First-principles data

* H6SiSr (R-3m): r2SCAN meta-GGA average volume of strontium atoms by Bader partitioning 17.8 Å3, average volume of silicon atoms by Bader partitioning 4.5 Å3, average volume of hydrogen atoms by Bader partitioning 9.3 Å3
* BaCdScF7 (Cmcm): r2SCAN meta-GGA average volume of barium atoms by Bader partitioning 22.8 Å3, average volume of cadmium atoms by Bader partitioning 13.6 Å3, average volume of scandium atoms by Bader partitioning 8.0 Å3, average volume of fluorine atoms by Bader partitioning 13.3 Å3
* Cl5Cs2ITc (I4mm): r2SCAN+rVV10 average volume of cesium atoms by Bader partitioning 36.5 Å3, average volume of technetium atoms by Bader partitioning 12.9 Å3, average volume of iodine atoms by Bader partitioning 42.1 Å3, average volume of chlorine atoms by Bader partitioning 31.1 Å3
* intermetallic Sc5Pd6Zn (Immm): r2SCAN meta-GGA average volume of scandium atoms by Bader partitioning 10.6 Å3, average volume of palladium atoms by Bader partitioning 23.1 Å3, average volume of zinc atoms by Bader partitioning 14.7 Å3
* ZrTi3C2 (zirconium titanium carbide) (P-3m1): r2SCAN meta-GGA average volume of zirconium atoms by Bader partitioning 18.1 Å3, average volume of titanium atoms by Bader partitioning 13.5 Å3, average volume of carbon atoms by Bader partitioning 13.9 Å3
* intermetallic Sr2Pd2Al3 (C2/m): r2SCAN meta-GGA average volume of strontium atoms by Bader partitioning 20.8 Å3, average volume of palladium atoms by Bader partitioning 32.6 Å3, average volume of aluminum atoms by Bader partitioning 17.1 Å3
* TiS (Pnma): r2SCAN meta-GGA average volume of titanium atoms by Bader partitioning 10.1 Å3, average volume of sulfur atoms by Bader partitioning 20.2 Å3
* WC-type niobium(III) nitride: r2SCAN meta-GGA average volume of niobium atoms by Bader partitioning 11.6 Å3, average volume of nitrogen atoms by Bader partitioning 10.2 Å3
* ZrMnAs (zirconium manganese arsenide) (P-62m): r2SCAN meta-GGA average volume of zirconium atoms by Bader partitioning 14.9 Å3, average volume of manganese atoms by Bader partitioning 13.7 Å3, average volume of arsenic atoms by Bader partitioning 21.6 Å3
* Al2O3 (C2/m): r2SCAN meta-GGA average volume of aluminum atoms by Bader partitioning 3.4 Å3, average volume of oxygen atoms by Bader partitioning 15.8 Å3
* Sr2CuZn3Sn4 (P-4m2): r2SCAN meta-GGA average volume of strontium atoms by Bader partitioning 20.4 Å3, average volume of copper atoms by Bader partitioning 18.7 Å3, average volume of zinc atoms by Bader partitioning 19.6 Å3, average volume of tin atoms by Bader partitioning 29.9 Å3
* Bi5Al3Cl12 (bismuth aluminum chloride) (R-3c): r2SCAN+rVV10 average volume of bismuth atoms by Bader partitioning 34.1 Å3, average volume of aluminum atoms by Bader partitioning 4.5 Å3, average volume of chlorine atoms by Bader partitioning 32.6 Å3
* intermetallic Ba6NiAu3 (P2_1/c): r2SCAN meta-GGA average volume of barium atoms by Bader partitioning 36.0 Å3, average volume of nickel atoms by Bader partitioning 36.6 Å3, average volume of gold atoms by Bader partitioning 48.3 Å3
* Cr3La2MoO12Sr2 (C2/m): r2SCAN+U average volume of strontium atoms by Bader partitioning 15.4 Å3, average volume of lanthanum atoms by Bader partitioning 17.3 Å3, average volume of chromium atoms by Bader partitioning 7.4 Å3, average volume of molybdenum atoms by Bader partitioning 9.1 Å3, average volume of oxygen atoms by Bader partitioning 11.8 Å3
* Cl2Cu3O4Sr2 (I4/mmm): r2SCAN+U average volume of strontium atoms by Bader partitioning 17.8 Å3, average volume of copper atoms by Bader partitioning 11.8 Å3, average volume of oxygen atoms by Bader partitioning 13.2 Å3, average volume of chlorine atoms by Bader partitioning 32.6 Å3
* FeCuP6 (iron copper phosphide) (C2/m): r2SCAN meta-GGA average volume of iron atoms by Bader partitioning 10.2 Å3, average volume of copper atoms by Bader partitioning 11.5 Å3, average volume of phosphorus atoms by Bader partitioning 16.4 Å3
* intermetallic ScAuGa (P-6m2): r2SCAN meta-GGA average volume of scandium atoms by Bader partitioning 11.4 Å3, average volume of gold atoms by Bader partitioning 25.9 Å3, average volume of gallium atoms by Bader partitioning 17.7 Å3
* La3Ir2Ge4 (lanthanum iridium germanide) (C2/m): r2SCAN meta-GGA average volume of lanthanum atoms by Bader partitioning 22.4 Å3, average volume of iridium atoms by Bader partitioning 23.3 Å3, average volume of germanium atoms by Bader partitioning 21.9 Å3
* BaLaS2F (P4/nmm): r2SCAN+rVV10 average volume of barium atoms by Bader partitioning 24.5 Å3, average volume of lanthanum atoms by Bader partitioning 22.2 Å3, average volume of sulfur atoms by Bader partitioning 33.9 Å3, average volume of fluorine atoms by Bader partitioning 14.2 Å3
* C10H18BF3NO3PS (P-1): r2SCAN+rVV10 average volume of sulfur atoms by Bader partitioning 4.8 Å3, average volume of fluorine atoms by Bader partitioning 15.3 Å3
* ErHg3 (P63/mmc): r2SCAN meta-GGA average volume of erbium atoms by Bader partitioning 16.4 Å3, average volume of mercury atoms by Bader partitioning 25.0 Å3
* Ac2HN3Ti (Immm): r2SCAN meta-GGA average volume of actinium atoms by Bader partitioning 21.8 Å3, average volume of titanium atoms by Bader partitioning 8.0 Å3, average volume of nitrogen atoms by Bader partitioning 15.3 Å3, average volume of hydrogen atoms by Bader partitioning 7.1 Å3
* TiRu3Ga2 (P4/mmm): r2SCAN meta-GGA average volume of titanium atoms by Bader partitioning 8.8 Å3, average volume of ruthenium atoms by Bader partitioning 17.2 Å3, average volume of gallium atoms by Bader partitioning 11.2 Å3
* CuOs2F12 (copper osmium fluoride) (P-1): r2SCAN+U+rVV10 average volume of copper atoms by Bader partitioning 8.7 Å3, average volume of osmium atoms by Bader partitioning 10.4 Å3, average volume of fluorine atoms by Bader partitioning 13.3 Å3
* intermetallic U3Cu3Sn4 (I-43d): r2SCAN meta-GGA average volume of uranium atoms by Bader partitioning 22.8 Å3, average volume of copper atoms by Bader partitioning 16.3 Å3, average volume of tin atoms by Bader partitioning 26.2 Å3
* C6H4N2O2S3 (P2_1/c): r2SCAN+rVV10 average volume of carbon atoms by Bader partitioning 10.7 Å3, average volume of hydrogen atoms by Bader partitioning 6.1 Å3, average volume of oxygen atoms by Bader partitioning 17.9 Å3, average volume of nitrogen atoms by Bader partitioning 16.9 Å3, average volume of sulfur atoms by Bader partitioning 17.5 Å3
* Pb3TiO6 (lead titanium oxide) (Cmc2_1): r2SCAN meta-GGA average volume of lead atoms by Bader partitioning 19.2 Å3, average volume of titanium atoms by Bader partitioning 8.4 Å3, average volume of oxygen atoms by Bader partitioning 14.8 Å3
* intermetallic La6YMg5 (Cmmm): r2SCAN meta-GGA average volume of lanthanum atoms by Bader partitioning 33.5 Å3, average volume of yttrium atoms by Bader partitioning 37.6 Å3, average volume of magnesium atoms by Bader partitioning 29.6 Å3
* intermetallic NdCu4Au (F-43m): r2SCAN meta-GGA average volume of neodymium atoms by Bader partitioning 17.2 Å3, average volume of copper atoms by Bader partitioning 13.2 Å3, average volume of gold atoms by Bader partitioning 21.9 Å3
* intermetallic La3ZnSn2 (Pnma): r2SCAN meta-GGA average volume of lanthanum atoms by Bader partitioning 27.4 Å3, average volume of zinc atoms by Bader partitioning 23.7 Å3, average volume of tin atoms by Bader partitioning 40.1 Å3
* Cs2ScU3O12 (cesium scandium uranium oxide) (R-3m): r2SCAN meta-GGA average volume of cesium atoms by Bader partitioning 40.8 Å3, average volume of scandium atoms by Bader partitioning 8.4 Å3, average volume of uranium atoms by Bader partitioning 14.2 Å3, average volume of oxygen atoms by Bader partitioning 16.7 Å3
* τ-phase B6Co21U2: r2SCAN meta-GGA average volume of uranium atoms by Bader partitioning 16.8 Å3, average volume of cobalt atoms by Bader partitioning 10.2 Å3, average volume of boron atoms by Bader partitioning 7.7 Å3